At the HSE06@PBE level, a neutral vacancy on the oxygen sublattice (3-fold site) in HfGeSi2O8 in C2 (24-atom simulation cell) shows a calculated widest gap near the Fermi level of 4.136 eV and a calculated gap between filled and empty levels of 4.136 eV.